Calculated properties

With DFT (PBEsol), we obtain for the (10-11) facet of hexagonal intermetallic CoIn [No. 191] (10.4 Å film) a net magnetization of 0.52 μ_B/atom.